Simulation summary

compound & symmetry & system & functional & remark & electron affinity [eV] \\
\hline
Ca2GeS4 & No. 70 & (001) surface plane, film thickness 11.3 Å & DFT-r2SCAN & - & 3.80 \\
Pt3SeS5 & - & Cu substituting for Pt (next to 6 S) in a sheet, 1 in 9 & DFT-HSE06 & doubtful & 5.59 \\
NaAgIn2Te4 & I-42m & (100) surface, 16.0 Å film & r2SCAN+rVV10 & - & 4.36 \\
MgS & No. 186 & (10-10) surface plane, film thickness 6.9 Å & HSE06@PBE & - & 3.53 \\